Calculated properties

formula  system  method  remark  Bader charge of the attacked Si [e]  Bader charge of the leaving C [e]  Bader charge of the molecule's S [e]  Bader charge of the transferred H [e]
SiCO glass without hydrogen (carbon content 9 at.%, represented by Si₄₂C₁₀O₆₄)  reaction Si-C + H2S → Si-SH + H-C of one molecule with one Si-C bond, at one 2.05 Å bond picked for a low transition state, with the attacked Si bonded to 2 O and 2 C, and the leaving C to 4 Si at angles of 100°, 101° and 113° to the bond, with the molecule beside it, before it reacts  r2SCAN+rVV10  the glass is a bond-switching model  2.95  -2.66  0.07  -0.01